Calculations on Pb2CoLa6 (Fm-3m) with r²SCAN (remark: the crystal is unstable) yield a −ΔE for reaction with Mg(s) of 0.42 eV per Mg atom.